Calculated properties

| Formula | Space group | Case | Theory | Remark | Result |
|---|---|---|---|---|---|
| B1 ScN(001) slab | - | 9.0 Å film | PBE | - | γ$_{surf}$ 1.17 J/m² |
| Ta$_{2}$O$_{5}$(010) slab | Cmmm, no. 65 | 19.5 Å film | PBE | - | valence band maximum below the vacuum level 5.53 eV |
| ordered Sr$_{0.5}$Ca$_{0.5}$TiO$_{3}$(100) slab | I$\bar{4}$2m, no. 121 | 8.1 Å film | PBEsol | - | valence band maximum below the vacuum level 6.21 eV |
| SnGeSi(001) slab | C2/m, no. 12 | 16.0 Å film, hydrogen-capped | HSE06 | - | calculated lowest direct band-gap energy E$_{dir}$ 1.399 eV |
| AgP$_{2}$(001) slab | P2$_{1}$/c, no. 14 | 7.1 Å film | PBEsol | - | γ$_{surf}$ 1.12 J/m² |
| Ni$_{3}$Pt$_{5}$Ge$_{2}$Si$_{6}$ | Pm, no. 6 | - | PBE | - | D(E) averaged from about 0.4 eV below to about 0.4 eV above E$_{F}$ 0.301 states/eV per atom |
| Ba2HfZrO6 | P4/mmm | neutral F interstitial, 30-atom cell | PBE | - | total spin moment per cell 1 μB; maximum site-projected spin moment 0.626 μB |
| ordered Mg$_{0.5}$Cd$_{0.25}$Zn$_{0.25}$O | Cm, no. 8 | - | r²SCAN | doubtful: it includes the strain energy of another functional's geometry | formation energy from the elements -2.10 eV per atom |